DFT results

## 2H-MoTe2 (P63/mmc) containing 1.6×10²¹ cm⁻³ substitutional P_Te defects (6.25% of Te sites), non-SOC calculation, bulk layered phase, ordered array of charge-neutral dopants, undoped lattice constants from r2SCAN+rVV10
HSE06 on r²SCAN+rVV10 geometries results
remark: not checked against measurements
calculated band gap of the undoped host: 1.181 eV

## F-43m 3C-SiC with B impurities filling 3.7% of the C sites (N_B = 1.8×10²¹ cm⁻³), neutral dopants in a periodic supercell, undoped r2SCAN lattice parameters, without SOC
LAK on r²SCAN geometries results
remark: not checked against measurements
calculated band gap of the undoped host: 2.132 eV

## carbon-doped Si3Ge (P-4m2) containing 7.5×10²⁰ cm⁻³ of substitutional C_Ge (6.25% of that sublattice), ordered alloy supercell, periodic charge-neutral doping, pristine r2SCAN lattice constants, SOC not included
r²SCAN results
remark: not checked against measurements
calculated band gap of the undoped host: 0.553 eV
calculated gap between the doped cell's filled and empty bands (at the sampled k-points): 0.586 eV

## In-substituted SiGe (F-43m, Ge-site dopant fraction 6.25%, dopant concentration 1.5×10²¹ cm⁻³), ordered alloy supercell, periodic charge-neutral doping, pristine r2SCAN lattice constants, SOC not included
LAK on r²SCAN geometries results
remark: not checked against measurements
calculated band gap of the undoped host: 1.112 eV

## heavily doped SiGe (F-43m) with 3.7% substitution of Si by Bi ([Bi] = 8.7×10²⁰ cm⁻³), ordered alloy supercell, periodic charge-neutral doping, pristine r2SCAN lattice constants, SOC not included
LAK on r²SCAN geometries results
remark: not checked against measurements
calculated band gap of the undoped host: 1.111 eV

## W-doped SnO2 (P42/mnm, 6.25% of Sn sites substituted, 1.7×10²¹ cm⁻³), neutral dopants in a periodic supercell, undoped r2SCAN lattice parameters, without SOC
LAK on r²SCAN geometries results
remark: not checked against measurements
calculated band gap of the undoped host: 2.191 eV

## SnO2 (P42/mnm) with Mo on 6.25% of the Sn sites (1.7×10²¹ cm⁻³), periodic array of neutral dopants, at the undoped r2SCAN lattice, no spin-orbit coupling
r²SCAN results
remark: not checked against measurements
calculated band gap of the undoped host: 1.787 eV

## heavily doped GaAs (F-43m) with 1.56% substitution of Ga by Zn ([Zn] = 3.4×10²⁰ cm⁻³), neutral dopants in a periodic supercell, undoped r2SCAN lattice parameters, without SOC
TASK on r²SCAN geometries results
remark: not checked against measurements
calculated band gap of the undoped host: 1.543 eV